Computed values

When tetragonal K₃O₄V (space group I-42m, no. 121) is calculated with r2SCAN+rVV10 (remark: with a line 86% as strong at 299 cm⁻¹), the frequency of the most intense Raman mode in the 120–400 cm⁻¹ range is 386 1/cm.
When orthorhombic Ca₂Cl₆Pb (space group Pnnm, no. 58) (window: 120 400) is calculated with PBEsol, the frequency of the most intense Raman mode in the 120–400 cm⁻¹ range is 198 1/cm, the scattering efficiency S of the strongest band at Raman shifts from 120 to 400 cm⁻¹ is 56.6 10⁻⁹ per cm and steradian, the total Raman dS/dΩ (non-LO modes, 120–400 cm⁻¹) is 205.9 10⁻⁹ per cm and steradian, the fraction of the full spectrum's integrated Raman intensity due to the strongest line from 120 to 400 cm⁻¹ is 15 % and the maximum zone-center phonon frequency without the nonanalytic correction is 286 1/cm.
When monoclinic F₈Sn₃ (space group P2₁/c, no. 14) is calculated with r2SCAN+rVV10 (remark: with a line 99% as strong at 252 cm⁻¹), the frequency of the most intense Raman mode in the 120–400 cm⁻¹ range is 216 1/cm.
We ran r2SCAN+rVV10 on rhombohedral As₂IKO₃ (space group R3m, no. 160) (remark: with a line 81% as strong at 190 cm⁻¹) and found that its frequency of the most intense Raman mode in the 120–400 cm⁻¹ range is 309 1/cm.
We ran r2SCAN+rVV10 on tetragonal Cl₅KSn₂ (space group I4/mcm, no. 140) (remark: with a line 90% as strong at 125 cm⁻¹) and found that its frequency of the most intense Raman mode in the 120–400 cm⁻¹ range is 227 1/cm.
We ran PBEsol on rhombohedral NaO₃Pa (space group R-3, no. 148) (window: 120 400) and found that its frequency of the most intense Raman mode in the 120–400 cm⁻¹ range is 321 1/cm, its scattering efficiency S of the strongest band at Raman shifts from 120 to 400 cm⁻¹ is 217.6 10⁻⁹ per cm and steradian, its total Raman dS/dΩ (non-LO modes, 120–400 cm⁻¹) is 283.0 10⁻⁹ per cm and steradian, its fraction of the full spectrum's integrated Raman intensity due to the strongest line from 120 to 400 cm⁻¹ is 45 % and its maximum zone-center phonon frequency without the nonanalytic correction is 661 1/cm.
When rhombohedral O₃SrTh (space group R3c, no. 161) is calculated with r2SCAN (remark: with a line 94% as strong at 196 cm⁻¹), the frequency of the most intense Raman mode in the 120–400 cm⁻¹ range is 355 1/cm.
When rhombohedral Li₂MoO₆Te (space group R3, no. 146) is calculated with r2SCAN+rVV10 (remark: with a line 99% as strong at 139 cm⁻¹), the frequency of the most intense Raman mode in the 120–400 cm⁻¹ range is 243 1/cm.